Computed values

Within PW91, Pt₃FePd₄ in I4/mmm, tetragonal (with the lattice vectors of Ni₄FePt₃) (remark: doubtful) is found to have a density of states at the Fermi level of 1.024 states/eV per atom and a spin polarisation near the Fermi level of -13.20 %.
Within PBE, Pt₄C in Pm-3m, cubic is found to have a density of states at the Fermi level of 1.047 states/eV per atom.
Within MS2, hcp Pt in P6₃/mmc, hexagonal (remark: doubtful) is found to have a density of states at the Fermi level of 1.419 states/eV per atom and an energy relative to the fcc structure of 58.35 meV/atom.
Al₂NiRu in P4/mmm, tetragonal (+3.6% [001] uniaxial strain) was studied in PBE, where its density of states at the Fermi level equals 0.350 states/eV per atom, its mean Fermi velocity equals 5.383 10⁵ m/s and its uniaxial stress, positive in tension equals 7.603 GPa.
NiCuSrAs₂ in I-4m2, tetragonal (+3% [100] uniaxial strain) was studied in PBEsol, where its density of states at the Fermi level equals 0.340 states/eV per atom, its energy relative to the unstrained cell equals 5.918 meV/atom and its uniaxial stress, positive in tension equals 3.687 GPa.
alpha-Sn in Fd-3m was studied in PBEsol, where its density of states at the Fermi level equals 0.064 states/eV per atom.
Within PBEsol, PbRuO3 in Pm-3m is found to have a density of states at the Fermi level of 0.610 states/eV per atom, a spin polarisation near the Fermi level of -2.46 % and a largest spin moment on one atom of 0.649 μB.
ordered W₀.₂₅Mo₀.₇₅N in P-6m2, hexagonal was studied in PBE, where its density of states at the Fermi level equals 0.336 states/eV per atom.
GePbC in P3m1, trigonal was studied in PBE, where its density of states at the Fermi level equals 0.368 states/eV per atom.
Within PBE, Sn₂Bi₂Au₃Pt in P3m1, trigonal is found to have a density of states at the Fermi level of 0.440 states/eV per atom.
Ag₄ScLu₃ in Im-3m, cubic (with the lattice vectors of ScCd₃Ag₄) was studied in PBEsol, where its density of states at the Fermi level equals 0.580 states/eV per atom.
ScN in Fm-3m, cubic (under an applied pressure of 9 GPa) was studied in revPBE, where its density of states at the Fermi level equals 0.016 states/eV per atom.
Within RPBE, a nanosheet of FeMnBr₄ (uniaxial strain εyy = +2%, y in-plane and ⊥ shortest lattice vector) is found to have a density of states at the Fermi level of 0.841 states/eV per atom, a spin polarisation near the Fermi level of -100 % and a largest spin moment on one atom of 4.361 μB.
Within PBEsol, NbTiSr₂Se₆ in P-3m1, trigonal (with the lattice vectors of Ba₂TiNbSe₆) is found to have a density of states at the Fermi level of 0.154 states/eV per atom.
PtPdGeSi in Pm, monoclinic (under an applied pressure of 7.5 GPa) was studied in PBEsol, where its density of states at the Fermi level equals 0.247 states/eV per atom.
Co₄Ni₄CN in P4/mmm, tetragonal was studied in PBEsol, where its density of states at the Fermi level equals 1.563 states/eV per atom and its spin polarisation near the Fermi level equals -75.46 %.
A sheet of CdFeBr4 was studied in PBE, where its density of states at the Fermi level equals 0.759 states/eV per atom, its spin polarisation near the Fermi level equals -100 % and its largest spin moment on one atom equals 3.464 μB.
Within LDA, Li2TaOsSe6 in R3 is found to have a density of states at the Fermi level of 0.727 states/eV per atom.
AlVRe2 in F-43m was studied in PBEsol, where its density of states at the Fermi level equals 0.942 states/eV per atom and its mean Fermi velocity equals 3.722 10⁵ m/s.
CrCs₂Cl₄ in I4/mmm, tetragonal (+2% (001) biaxial strain) was studied in PBEsol, where its density of states at the Fermi level equals 0.114 states/eV per atom, its spin polarisation near the Fermi level equals 100 %, its largest spin moment on one atom equals 3.636 μB, its energy relative to the unstrained cell equals 3.054 meV/atom and its mean in-plane stress, positive in tension equals 0.909 GPa.
Pt2GeSi in Pmn21 (-1% biaxial strain in the (010) plane) was studied in PW91, where its density of states at the Fermi level equals 0.229 states/eV per atom.
AlSn in P6₃/mmc, hexagonal was studied in PBE (remark: doubtful), where its density of states at the Fermi level equals 0.442 states/eV per atom and its mean Fermi velocity equals 6.767 10⁵ m/s.
ordered Ta₀.₇₅Nb₀.₂₅C in Pm-3m, cubic was studied in PBEsol, where its density of states at the Fermi level equals 0.350 states/eV per atom.
Al₂NiTi₃Hf₃ in Amm2, orthorhombic was studied in PBE, where its density of states at the Fermi level equals 1.122 states/eV per atom.